First-principles data

ScAl (Pm-3m), interstitial O, under 1 bar each of H2O and H2, if no compound forms
functional: RPBE on rescaled r2SCAN geometries
remark: not checked against measurements; beyond the dilute limit, so only a formal value
log10 of the oxygen solubility (atoms per host atom) at 100 °C: 23.9
log10 of the oxygen solubility (atoms per host atom) at 400 °C: 12.5
log10 of the oxygen solubility (atoms per host atom) at 800 °C: 7.3

SiH₃CH₃–NiSi(010) adsorption system (nickel/silicon surface termination, Miller indices in the b < a < c setting)
functional: rev-vdW-DF2
d_min(Si–Ni), adsorbate Si to surface Ni: 2.32 Å
d_min(H–Ni), adsorbate H to surface Ni: 1.60 Å
C–H bond distance in the adsorbate: 1.10 Å
C–Si bond distance in the adsorbate: 1.88 Å
maximum Si-H bond length within the adsorbate: 1.71 Å

reaction Mo((CH3)3CNH)((CH3)3CN)(NH3)* → Mo((CH3)3CN)(NH3)* + (CH3)3CNH* on Mo/N-terminated β-Mo2N(001)
functional: harmonic transition-state theory on rev-vdW-DF2
remark: this method missed its lab check on barriers; the program warned about an electronic state
log10 of the forward rate coefficient in s⁻¹ at 200 °C: 1.1
log10 of the forward rate coefficient in s⁻¹ at 300 °C: 3.2
log10 of the forward rate coefficient in s⁻¹ at 400 °C: 4.7
base-10 logarithm of the per-site reverse rate constant in s⁻¹ at 300 °C and unit coverages: 9.3

w-AlN, In dopant on an Al site, charge 0, atom: N with 3 Al at 1.86 to 1.88 Å and 1 In at 2.09 Å, 2.1 Å from the defect
functional: r2SCAN ΔSCF
remark: such values missed their lab check
change in nitrogen 1s binding energy from its perfect-crystal value: -0.15 eV
initial-state term of ΔE_B(N 1s) (defective minus perfect crystal): 0.04 eV
final-state contribution to the N 1s core-level shift relative to the perfect crystal: -0.19 eV

Mn substituting for Cu at the (112)[1-10] symmetric tilt grain boundary in θ-CuAl2, most stable site, one solute atom per 0.83 nm²
functional: DFT (r2SCAN)
nearest Al neighbour distance from the Mn solute: 2.48 Å
nearest Cu neighbour distance from the Mn solute: 2.53 Å
Bader charge on the Mn solute atom: -2.24 e
atomic magnetic moment of the Mn solute, Hirshfeld partitioning: 2.23 Bohr magnetons
Voronoi polyhedral volume of the Mn solute atom: 12.5 Å³

a single Cu adatom on Mo(100)
functional: transition-state theory on RPBE with PBEsol's prefactor
remark: the same calculation in r2SCAN+rVV10 missed its lab check on barriers
rate constant k_hop(25 °C) per path, second easiest direction: 570 s⁻¹
rate constant k_hop(100 °C) per path, second easiest direction: 56000 s⁻¹
rate constant k_hop(250 °C) per path, second easiest direction: 1e+07 s⁻¹
rate constant k_hop(400 °C) per path, second easiest direction: 1.9e+08 s⁻¹

Al at the coincidence interface of Mo(110) with O-terminated α-quartz SiO2(0001), one solute atom per 1.19 nm², matched at 17:6 surface cells, rotated by 4.7°, SiO2 strained by -0.9% and -4.3%
functional: DFT (r2SCAN)
remark: not checked against measurements; an idealized interface, with no sites tried inside the SiO2; the partner has distorted
solute binding energy at the most stable site relative to a substitutional site in bulk Mo, negative if bound: -0.70 eV

alpha-quartz SiO2 (P3221), S on O's site next to Sn on Si's site, charge 0, atom: Sn with 3 O at 1.92 to 1.94 Å and 1 S at 2.31 Å, part of the defect
functional: DFT (r2SCAN)
QTAIM atomic charge of Sn in the ground state: 2.28 e

gaseous N2O, 10 Pa in 100 Pa of N2
functional: unimolecular rate theory on ωB97M-V//PBE0-D3(BJ)
remark: this method missed its lab check on main-group rates; the fastest channel needs a change of spin, so may be far slower
upper bound on the total one-step unimolecular decomposition rate constant, as log10(k/s⁻¹), at 100 °C: -12.9
upper bound on the total one-step unimolecular decomposition rate constant, as log10(k/s⁻¹), at 200 °C: -8.2
upper bound on the total one-step unimolecular decomposition rate constant, as log10(k/s⁻¹), at 300 °C: -5.3
upper bound on the total one-step unimolecular decomposition rate constant, as log10(k/s⁻¹), at 400 °C: -3.2
T(k_tot,upper = 0.01 s⁻¹) for one-step unimolecular decomposition: 475 °C

Si(100)-(2×1), with one H on each dimer atom, band of the Si-H stretch of SiH bonded to three Si (2 modes per cell) at the reacting site before the step Si-H* + SiMe3Cl → Si-SiMe3* + HCl, 1.2 nm² cell
functional: r2SCAN+rVV10
remark: not checked against measurements; this method's intensities are noisy on Si and Ge, and weak ones by twofold or more
absolute IR intensity A per cell (E-field perpendicular to the surface): 37 km/mol

uncovered (110) surface of TiO₂ in the rutile structure, reaction Ti(hfac)* + Hhfac(g) → Ti(hfac)2* + H* (on O) at a top Ti atom (originally bonded to 5 O), 1.15 nm² cell
functional: r2SCAN+rVV10
remark: not checked against measurements; a state may be metastable; sensitive to the slab's thickness
ΔE_uptake of the ligand: -0.80 eV

In at the fcc Cu Σ9 (221)[11̄0] symmetric tilt GB, one solute atom per 0.77 nm²
functional: RPBE
remark: only its sign in r2SCAN was checked against measurements
free-surface minus interface segregation energy per solute atom (Rice-Wang, negative = embrittling), with the solute at its as-cleaved surface site: -0.71 eV

HCl adsorbed on Al-terminated Al3Ti(110)
functional: optB88-vdW//rev-vdW-DF2
remark: the same calculation in rev-vdW-DF2 missed its lab check on binding energies
adsorption free energy in the harmonic approximation at 200 °C and 10 Pa: 0.65 eV
adsorption free energy in the harmonic approximation at 300 °C and 10 Pa: 0.84 eV
adsorption free energy in the harmonic approximation at 400 °C and 10 Pa: 1.02 eV

Si₄₀O₄₀N₁₈C₁₀H₁₄ model of amorphous SiOCN with 11 at.% hydrogen, one NH3 molecule, at one cell's bottleneck, in a ring of 10 Si, 3 N and 7 O atoms, centred 2.12 Å from the nearest atom of the undisturbed glass, closest contact H to H 1.96 Å
functional: transition-state theory on r2SCAN+rVV10
remark: not checked against measurements; the glass is a bond-switching model; may hold only below about 10^1 Pa; uncertain by an order of magnitude or more; a real film may be far more permeable
log10 P at 25 °C for that cell (dilute-gas permeability P in mol/(m·s·Pa)): -12.3

oxygen interstitial near the heterointerface of an amorphous Al₂O₃ film on amorphous InGaZn₄O₇, 5.4 Å into the amorphous Al2O3 from interface 2, bonded to 1 O at charge +2, bonded to 4 Al at charge -2
functional: HISS
remark: one site in one model; the defect moves or rebonds away from this site; not converged with the cell's size; its depth differs with its charge; the same calculation in HSE06 missed its lab check
Hubbard U of the defect level, U_eff, with q = -1 as the middle charge state: -1.98 eV

amorphous In-Ga oxide (In:Ga = 1:2), O atom (bonded to 1 In and 2 Ga; 3.96 Å from the defect) at an O vacancy holding one H (charge -1; as H on metal; the missing O was bonded to 4 In; nearest metals In at 2.0 Å, In at 2.1 Å, In at 2.2 Å, In at 2.8 Å and Ga at 3.3 Å)
functional: DFT (r2SCAN)
remark: not checked against measurements; a learned potential made the glass; metals trap two of the electrons, and in HSE06 such forms are almost never as stable as charge +1; without the cell's charged background, about 0.2 eV higher per unit of positive charge; with the core hole its sign may differ
initial-state contribution to the O 1s binding energy shift from the average over O atoms in the defect-free film: 0.42 eV
initial-state chemical shift of the O 1s XPS binding energy from the same atom's defect-free value: -0.07 eV

bare, unpassivated (0001) surface of the α polymorph of Al₂O₃, surface Al atom (bonded to 5 O; 0.7 Å below the adsorbate-free surface's top heavy atom) beside reacted GaMe3 (split into CH3Ga (on O) and 2 × CH3 (on Al)), coverage 0.73 per nm²
functional: r2SCAN ΔSCF on r2SCAN+rVV10 geometries
remark: its lab check passed, but had no case like this; its calibration, in a metal, may not carry over; other products may be lower
BE(Al 2p3/2) relative to E_vac of the surface prior to adsorption (single-line experimental calibration): 78.63 eV

wurtzite GaN (P6₃mc), Si–vacancy defect pair (Si_Ga–V_Ga), charge 0, spin 1, about C1 symmetry, nucleus: Ga with 4 N at 1.93 to 1.95 Å, 3.89 Å from the atom with the most spin
functional: hybrid DFT (HSE06)
remark: the ground state is unsure; the isotropic part lacks core polarization
gallium-69 contact hyperfine constant: -48.3 MHz
dipolar hyperfine coupling T(⁶⁹Ga) (A∥ = A_iso + 2T): 1.76 MHz

gas-phase ion-pair formation e⁻ + S2 → S⁺ + S⁻ + e⁻, parent molecule: disulfur
functional: CCSD(T)//ωB97X-D3(BJ)
remark: not checked against measurements
reaction threshold energy from thermochemistry at 0 K: 12.51 eV

amorphous In-Ga-Zn oxide (In:Ga:Zn = 1:3:6), O atom (neighbours Ga at 1.88 Å (which has 3 O), Zn at 2.07 Å (4 O), Zn at 2.08 Å (4 O), In at 2.20 Å (5 O); 2.66 Å from the defect) at an O vacancy (charge +1; the missing O was bonded to 1 In, 1 Ga and 2 Zn; nearest metals Ga at 1.8 Å, In at 2.0 Å, Zn at 2.1 Å, Zn at 2.1 Å and Zn at 3.5 Å)
functional: LAK on r2SCAN geometries
remark: not checked against measurements; a learned potential made the glass; this form is never the stable one in HSE06
¹⁷O Fermi contact term: -74.4 MHz
smallest-magnitude principal value of the ¹⁷O hyperfine tensor: -63.5 MHz
¹⁷O hyperfine coupling A_yy (intermediate-magnitude principal value): -63.7 MHz
¹⁷O hyperfine tensor eigenvalue of greatest magnitude: -96.1 MHz

monoclinic ZrO₂, Zr interstitial, charge +2
functional: DFT (r2SCAN)
remark: such values missed their lab check, which had only other elements
ΔE_B(Zr 3d) w.r.t. perfect bulk (initial-state approx., 1 atom, 3.3 Å from defect center): 0.41 eV
ΔE_B(Zr 3d) w.r.t. perfect bulk (initial-state approx., 1 atom, 4.3 Å from defect center): 0.46 eV

β-Si₃N₄ (P6₃/m), Fe in an interstitial position, net spin 2 μB at charge 0 and 3 μB at charge -1, in a metastable form at charge 0
functional: DFT (r2SCAN)
remark: a lower electronic state was found
mass-weighted atomic displacement between the relaxed 0 and -1 charge states: 3.62 amu^½ Å
peak atomic displacement for the 0/-1 charge-state pair: 0.44 Å

CH₂NC(CH₃)NC adsorbate on Ni(111)
functional: rev-vdW-DF2
remark: this method missed its lab check
formation energy taking CH₄(g), NH₃(g) and H₂(g) as reference states: 4.75 eV

zircon-type HfSiO₄, oxygen divacancy (V_O–V_O), charge +1, spin 1/2, about C2v symmetry, nucleus: Hf with 7 O at 2.03 to 2.25 Å, 3.67 Å from the atom with the most spin, mean of 2 alike
functional: DD-PBE0 on HSE06 geometries
local spin population from Voronoi analysis: 0.099 electrons